Computed values

Q: What does harmonic transition-state theory on r2SCAN+rVV10//rev-vdW-DF2 give for the surface reaction HCHO_ads → CH2_ads + O_ads on Mo(110) with 6.2 × 10¹⁴ cm⁻² of preadsorbed I (surface cell area 1.12 nm²) (remark: the same calculation in rev-vdW-DF2 missed its lab check on clean surfaces' barriers)?
A: The decadic logarithm of the forward rate coefficient in s⁻¹ at 200 °C is 10.2, the decadic logarithm of the forward rate coefficient in s⁻¹ at 300 °C is 10.8, the decadic logarithm of the forward rate coefficient in s⁻¹ at 400 °C is 11.2 and the log10 k_b (s⁻¹ per site, unit coverages) at 300 °C is -6.5.

Q: What does r2SCAN meta-GGA give for a Ga dangling bond with three N back-bonds where Mg replaces the Ga, near the Si3N4/Al0.25Ga0.75N interface on the polar faces (cation-polar (0001) Al0.25Ga0.75N/Si3N4 interface #1, site 0.6 Å into Al0.25Ga0.75N) (remark: one site in one model; a metastable level in HSE06; the defect moves or rebonds away from this site; the same calculation in HSE06 missed its lab check)?
A: The -1/-2 trap level above the Al0.25Ga0.75N valence band edge is 2.54 eV.

Task: estimate the r2SCAN ΔSCF on HSE06 geometries result for an In atom (bonded to 5 O at 2.09 to 2.33 Å; 3.8 Å from the defect's centre; 4.1 Å into the amorphous InGaZn4O7 from the interface) at a Zn vacancy with added H (charge +2; spin moment 1 μB; 2.5 Å into the amorphous InGaZn4O7 from the interface) in a stack of a-HfO2 on a-InGaZn4O7 (remark: atoms' shifts narrowly missed their lab check; one small model of the interface; the mean of any spin-split line; includes a wider rearrangement of the stack; atoms move off their sites; the passivant doesn't stay bonded at the defect).
Answer: In 3d BE shift (reference: mean peak position inside the amorphous InGaZn4O7, defect absent) -0.10 eV

Q: What does HSE06 on r2SCAN geometries give for Ge on Al's site at the threading mixed (a+c) dislocation in AlN [P6_3mc, No. 186] (b = 1/3⟨11-23⟩, line direction [0001], slip plane (1-100), lowest-energy core found, one defect every 10.0 Å along the line) (remark: the same calculation in r2SCAN missed its lab check in Si; may not be converged with the cell's size)?
A: The dislocation binding energy for a Fermi level 1.35 eV above the valence band maximum, positive if attractive is 0.51 eV and the dislocation binding energy for a Fermi level 4.15 eV above the valence band maximum, positive if attractive is 2.81 eV.

Q: What does transition-state theory with Eckart tunneling on ωB97M-V//ωB97X-D3(BJ) give for the homogeneous gas-phase protolytic reaction between Sn(OH)2Cl2 and H2O producing Sn(OH)3Cl and HCl (remark: this method missed its lab check on rates)?
A: The log10 of the bimolecular rate constant in cm³/(molecule·s) at 100 °C (high-pressure limit) is -19.9, the log10 of the bimolecular rate constant in cm³/(molecule·s) at 200 °C (high-pressure limit) is -18.7, the log10 of the bimolecular rate constant in cm³/(molecule·s) at 300 °C (high-pressure limit) is -17.9 and the log10 of the bimolecular rate constant in cm³/(molecule·s) at 400 °C (high-pressure limit) is -17.3.

Q: What does DD-RSH-CAM give for chromium on the antimony site in stibnite Sb2S3 [Pnma, No. 62] (4c site, 5-fold coordinated by sulfur, average site–S distance 2.70 Å) (remark: a charge may not be stable; this method missed its lab check)?
A: The lowest value of q among the stable charge states is -3 e.

Q: What does PBEsol ΔSCF on r2SCAN+rVV10 geometries give for an O atom (in C7H9O3Ru; bonded to O and C; one of 2 alike) of the adsorbed product of the step O-Ru(EtCp)* + O3 → O-Ru(EtCpO3)* (earlier: Ru(EtCp)(dmpd) binds at O-H and loses dmpd as Hdmpd; dmpd = 2,4-dimethylpentadienyl) on OH-terminated α-cristobalite SiO2(101) bearing 4.9 single Si–OH groups per square nanometer (adsorbed at a surface density of 0.61 × 10¹⁴ per cm²) (remark: its lab check passed, but had no case like this; the product may have lower forms; less sure, as electrons probably drifted into a level that the hole pulls down)?
A: The E_B(O 1s) (adsorbate-free surface E_vac = 0, calibrated to one experimental line) is 539.06 eV and the O 1s chemical shift referenced to the substrate's own O 1s line is 1.12 eV.

Task: estimate the r2SCAN molecular dynamics result for one impact of a neutral 25 eV He atom on fluorinated monoclinic HfO2(-111), with 18.3 F per nm² (incident along the normal, aimed at a point 0.1 Å from the highest Hf atom, on a line that passes 0.54 Å from F 1.8 Å above the top and 0.10 Å from Hf at the top, slab at 0 K, depths below the host's highest atom, negative above it) (remark: one trajectory, not a mean).
Answer: ΔPE at 11.7 fs 0.83 eV, ΔPE at 13.9 fs 1.09 eV, ΔPE at 22.7 fs 3.08 eV, ΔPE at 31.9 fs 5.81 eV, ΔPE at 38.7 fs 3.24 eV and ΔPE at 47.6 fs 3.61 eV

Task: estimate the r2SCAN meta-GGA result for F at the Cu(111)/Ta2N(0001) coincidence interface (trigonal Ta2N, Ta-terminated) (area per solute 0.72 nm², supercell with 13:9 surface cells, rotation angle 13.9°, in-plane strains in Ta2N of -1.2% and -1.2%) (remark: not checked against measurements; an idealized interface, with no sites tried inside the Ta2N; the conductor would break within itself first).
Answer: fracture-surface segregation energy of a solute from a substitutional site in bulk Cu to the Ta2N fracture surface, negative if bound -3.98 eV

Q: What does ωB97X-D3(BJ) give for the gas-phase ligand exchange Cu(acac)2 + SiH(CH3)3 → CuH(acac) + Si(CH3)3(OC(CH3)(CHC(CH3)(O))) (acac: acetylacetonate)?
A: The activation entropy at 298 K and 1 bar relative to the separated reactants on the doublet surface is -177.0 J/(mol K) and the ZPE(TS) − ΣZPE(isolated reactants) for the doublet path is 2.8 kJ/mol.

Task: estimate the r2SCAN on r2SCAN+rVV10 geometries result for the reaction B-O + HCl → B-Cl + H-O of one molecule with one B-O bond in BSG (Si30B8O72, B:Si = 4:15) (single site picked for low TS energy, d(B–O) = 1.36 Å, attacked B coordination 3 O, leaving O coordination 1 B + 1 Si, ∠B–O–Si = 138°) (remark: not checked against measurements; the glass is a bond-switching model).
Answer: initial-state energy (molecule next to the bond) referenced to the free gas and the bare glass -0.20 eV

Q: What does rev-vdW-DF2 on r2SCAN+rVV10 geometries give for one Cl atom on free-standing monolayer h-BN with a four-atom hole (one N and its three neighbours) whose 6 rim atoms are replaced by O (at the transition state for passing through)?
A: The net spin magnetic moment μ_s is 1 μ_B.

Q: What does r2SCAN meta-GGA give for an O atom (bonded to 2 In, 1 Ga and 1 Zn; 3.38 Å from the defect) at interstitial H (charge +1; as a hydroxyl; nearest metals Ga at 2.4 Å, Zn at 2.5 Å, Ga at 2.7 Å, Zn at 2.8 Å and In at 2.9 Å) in amorphous In-Ga-Zn oxide (In:Ga:Zn = 1:1:2) (remark: such values missed their lab check; a learned potential made the glass)?
A: The ¹⁷O QCC (C_Q) is -2.87 MHz and the EFG asymmetry parameter η is 0.46.

Q: What does r2SCAN meta-GGA give for O interstitial in the interfacial region of Al2O3 on Ga-terminated (001) GaAs (1.0 Å into the amorphous Al2O3 from interface 2, the lower cation-terminated (001) face of GaAs against Al2O3, bonded to 1 Al + 2 Ga at charge +2, bonded to 1 Al + 2 Ga at charge -2) (remark: one site in one model; one charge is only metastable; includes a wider rearrangement of the stack; the defect moves or rebonds away from this site; not converged with the cell's size; its depth differs with its charge; the same calculation in HSE06 missed its lab check)?
A: The +2/0 trap level above the GaAs valence band edge is -0.19 eV.

Task: estimate the rev-vdW-DF2 result for adsorbed AlI3 on the aluminum-terminated (110) surface of Al3Ti already bearing 3.6 CH3CH(CH3)O per square nanometer (surface cell area 1.4 nm²) (remark: this method missed its lab check on clean surfaces; the layer rearranges into a higher form than its reference, and a lower one may exist; an adsorbed state may be short-lived; it may split as it lands).
Answer: E_ads (negative if bound) -0.99 eV and E_ads − E_ads(clean surface), positive if weaker 1.44 eV

Task: estimate the DLPNO-CCSD(T)/CBS//B3LYP-D4 plus ωB97M-V/SMD solvation result for the aqueous reaction Si(CH3)2(OSiH3)(C(CH3)3) + HF → SiF(CH3)2(C(CH3)3) + SiH3(OH) (purely implicit solvation in pure water, undissociated molecules at 1 M) (remark: checked against only a few measurements; the continuum hydrates HF too weakly).
Answer: ΔG of reaction (25 °C) -34.8 kJ/mol

Q: What does rev-vdW-DF2//r2SCAN+rVV10 give for the etch step *RuF3 + *F → RuF4(g) (the Ru is an adatom, and takes F from the terrace) on RuAl(110) with 4.0 F per nm² on the terrace (1.00 nm² surface cell) (remark: not checked against measurements; its electronic state is in doubt; r2SCAN+rVV10's magnetism here may be an artefact)?
A: The E_a is 1.08 eV and the reverse barrier height referenced to an intermediate is 0.14 eV.

Task: estimate the r2SCAN meta-GGA result for an In atom (bonded to 6 O; 3.48 Å from the defect) at an O vacancy holding two H (charge +2; as one H on metal and a hydroxyl; the missing O was bonded to 3 Ga; nearest metals Ga at 1.9 Å, Ga at 2.2 Å, Ga at 2.3 Å, In at 3.5 Å and Ga at 3.7 Å) in In-Ga-O in the amorphous phase (In:Ga at. ratio 1:5) (remark: not checked against measurements; a learned potential made the glass; without the cell's charged background, about 0.2 eV higher per unit of positive charge; with the core hole its sign may differ).
Answer: ΔE_B(In 1s, initial state) with respect to the pristine-film In average 0.14 eV and initial-state In 1s core-level binding energy shift relative to the same atom in the defect-free structure -0.11 eV

Q: What does harmonic transition-state theory on r2SCAN+rVV10//rev-vdW-DF2 give for *CH3CH(CH3)NH2 → *CH3CH(CH3)NH + *H on Ni2Al3(10-11) (Al-terminated) (remark: the same calculation in rev-vdW-DF2 missed its lab check on barriers)?
A: The decadic logarithm of the forward rate coefficient in s⁻¹ at 200 °C is 5.4, the decadic logarithm of the forward rate coefficient in s⁻¹ at 300 °C is 6.8, the decadic logarithm of the forward rate coefficient in s⁻¹ at 400 °C is 7.7, the log10 k_b (s⁻¹ per site, unit coverages) at 300 °C is -2.9 and the log10 of the reactive sticking coefficient at 300 °C is 0.0.

Task: estimate the PBEsol (partly with r2SCAN force constants) + T-matrix and Boltzmann transport result for chromium on the germanium site in zincblende Ge0.5Si0.5 [F-43m, No. 216] (modeled as ordered, net defect charge -1 e, 2S = 3, defects at 1 × 10²⁶ m⁻³, scattering by free carriers omitted) (remark: the same calculation in r2SCAN missed its lab check on dopants that give free carriers; leaves out scattering by the defect's spin or reorientation; rough, as its electronic state depends on the k-points; the real, disordered material conducts heat much less well).
Answer: suppression of the phonon thermal conductivity at room temperature 78 % and 300 K thermal resistivity rise due to defects 33 m K/kW

Q: What does r2SCAN+rVV10 give for a superlattice of alternating (100) layers of anatase TiO2 and SiO2 (3 and 1 cation planes in turn, stress-free, space group Pmma) (remark: not checked against measurements)?
A: The avg. bond distance for Ti is 1.931 angstrom, the smallest nearest-neighbor distance around Ti is 1.886 angstrom, the effective number of neighbours coordinating titanium is 5.9, the largest deviation of Ti from its ideal lattice site is 0.07 angstrom, the avg. bond distance for Si is 1.810 angstrom and the smallest nearest-neighbor distance around Si is 1.753 angstrom.

Task: estimate the PBEsol ΔSCF on r2SCAN+rVV10 geometries result for a Hf atom (in C7H12HfNO; bonded to N, O and 5 C, and to 2 O of the surface) of the adsorbed product of the step O-Hf(C5H5)(NMe2)2* + H2O → O-Hf(C5H5)(NMe2)(OH)* + HNMe2 (earlier: HfCp(NMe2)3 binds at O-H and loses NMe2 as HNMe2) on amorphous Ta2O5 with 4.7 OH per nm² (coverage 0.79 per nm²) (remark: its lab check passed, but had no case like this; one small patch, and a learned potential made the glass; the surface is metastable, as it has a lower form; its calibration, in a metal, may not carry over; the product may have lower forms; less sure for a transition metal in a compound).
Answer: E_B(Hf 4f7/2) (adsorbate-free surface E_vac = 0, calibrated to one experimental line) 20.77 eV

Task: estimate the HSE06 on r2SCAN geometries result for a Zn atom (bonded to 4 O; 3.74 Å from the defect) at interstitial H (charge +1; as a hydroxyl; nearest metals Zn at 2.4 Å, Zn at 2.5 Å, Zn at 2.6 Å, Ga at 2.9 Å and Zn at 3.2 Å) in non-crystalline In–Ga–Zn oxide with [In]:[Ga]:[Zn] = 2:1:3 (remark: such values missed their lab check; a learned potential made the glass; includes a lasting rearrangement of the glass).
Answer: QCC C_Q for Zn-67 -23.6 MHz

Task: estimate the HSE06 hybrid DFT result for silver ad-atom on a free-standing InSe sheet one layer thick (remark: such sites, shapes and spins missed their lab check).
Answer: elevation of the silver atom above the sheet's outer plane of atoms with charge 0 1.62 angstrom, Bader charge of Ag for the defect in charge state 0 0.32 e, μ_spin, net, at charge -1 0.0 μ_B, distance from Ag to the nearest Se atom, charge state q = -1 2.44 angstrom and Bader charge of Ag for the defect in charge state -1 0.20 e

Task: estimate the r2SCAN meta-GGA result for the 12 non-hydroxyl O atoms (those within 4 Å of the defect) at interstitial H (charge -1; as a hydroxyl; nearest metals Ga at 2.2 Å, Ga at 2.7 Å, Ga at 2.7 Å, Ga at 2.8 Å and In at 3.0 Å) in non-crystalline In–Ga–Zn oxide with [In]:[Ga]:[Zn] = 1:4:1 (remark: not checked against measurements; a learned potential made the glass; metals trap two of the electrons, and in HSE06 such forms are almost never as stable as charge +1; includes a lasting rearrangement of the glass; without the cell's charged background, about 0.2 eV higher per unit of positive charge).
Answer: average defect-induced change in the initial-state O 1s binding energy of the same atoms -0.05 eV

Q: What does r2SCAN meta-GGA give for a free-standing 2.94 nm thick (110) film of MoSi2 [I4/mmm, No. 139] (13 atomic planes, ordered array of 5.6 O adatoms per nm² on the upper surface)?
A: The density of states at the Fermi energy per conductor atom is 0.163 states/(eV atom).

Q: What does r2SCAN+rVV10 give for acetic acid adsorbed on fluorinated rutile GeO2(110), with 5.6 terminal F and 5.6 bridging F per nm² (coverage 0.93 per nm², intact) (remark: at best metastable, as a reacted form is lower in r2SCAN+rVV10)?
A: The adsorbate charge state from Bader charge analysis (net charge, electron gain negative) is 0.03 e and the E_vac(after adsorption) − E_vac(before adsorption) is -0.51 eV.

Q: What does LAK on r2SCAN geometries give for InSb:Sn (F-43m, N_Sn = 4.5×10²⁰ cm⁻³, 3.12% of Sb sites) (non-SOC calculation, ordered array of charge-neutral dopants, undoped r2SCAN+rVV10 cell parameters) (remark: not checked against measurements)?
A: The number of free holes per dopant atom is 1.

Task: estimate the r2SCAN on HSE06 geometries result for chromium on the gallium site in GaP (charge 0, spin 3/2, about C3v symmetry, nucleus: Cr with 4 P at 2.36 to 2.38 Å, part of the defect and with the most spin) (remark: not checked against measurements).
Answer: chromium-53 nuclear quadrupole coupling constant (NQCC) 28.6 MHz

Task: estimate the HSE06 ΔSCF on r2SCAN geometries result for La on Zr's site next to interstitial H in ZrSiO4 [I41/amd] (charge 0, atom: O with 1 Si at 1.60 Å, 1 Zr at 2.17 Å and 1 La at 2.30 Å, 2.3 Å from the defect) (remark: such values missed their lab check).
Answer: O 1s BE shift vs. pristine crystal -0.40 eV

Q: What does r2SCAN+rVV10//rev-vdW-DF2 give for the reaction AlCl3I* → AlCl2I* + Cl* on Al/Cu-terminated η2-CuAl(001) (axes b < c < a) (remark: the same calculation in rev-vdW-DF2 missed its lab check)?
A: The energy barrier for the surface reaction from the adsorbed initial state is 0.01 eV.

Q: What does DD-PBE0 on HSE06 geometries give for a pair made of germanium on the gallium site and manganese on the gallium site in GaN (charge 0, spin 5/2, about C1 symmetry, nucleus: Ga with 4 N at 1.91 to 1.96 Å, 3.18 Å from the atom with the most spin, the lower in isotropic coupling's size of 2 such)?
A: The e²qQ/h for ⁶⁹Ga is -9.17 MHz and the integrated spin magnetization in the atom's Voronoi volume is 0.007 electrons.